We ran PBEsol on HfTiPt₉In (#139) (P = 4 GPa) and found that its electronic DOS in a window of about ±0.4 eV centered on the Fermi energy is 0.393 states/eV per atom. We ran vdW-DF2 on Cs₂NbO₃F (#107) (same cell size and shape as Rb₂NbO₃F) (remark: doubtful) and found that its average electron effective mass is 0.47 m0. We ran PBEsol on BaMg₂Si₂O₇ (#15) (+1% [100] uniaxial strain) (remark: without LO-TO splitting) and found that its highest-frequency Γ mode without LO–TO splitting is 1012 1/cm. We ran HSE06 on platinum(IV) selenide (#194) and found that its calculated energy gap is 0.00 eV. As measured, PtSe2 (1T, P-3m1) has a band gap of 0.62 eV (film, bilayer, scanning tunneling spectroscopy). We ran PET-MAD-S 1.6 (machine-learned potential) on Cs4RbCuSb2 (R-3m) and found that its atomic volume is 43.4 A^3/atom. We ran SevenNet-0 (machine-learned potential) on Ir3RuS8 (R-3) and found that its compression modulus is 139 GPa. We ran r2SCAN on Pd₅Ag₂S (#107) and found that its calculated energy gap is 0.00 eV. We ran r²SCAN+D3(BJ) on C10H10Br2N2 (P-1) and found that its calculated minimum direct band gap is 1.449 eV. We ran GFN1-xTB (tight binding) on Pb₃CdSe₄ (#38) (P = 4 GPa) and found that its atomic volume is 24.0 A^3/atom. We ran HSEsol on Cu₄AgAl₅ (#123) (-1.2% [110] uniaxial strain) and found that its electronic DOS in a window of about ±0.2 eV centered on the Fermi energy is 0.247 states/eV per atom, its E(ε) − E(0) is 0.924 meV per atom and its uniaxial tensile stress (negative in compression) is -1.591 GPa. When Ta₂Ir₅RuGe₄ (#139) (under biaxial strain of +1.6% in the (001) plane) is calculated with r²SCAN+SOC, the calculated energy gap is 0.00 eV. We ran PBEsol on CZGS (#39) and found that its average electron effective mass is 0.12 m0.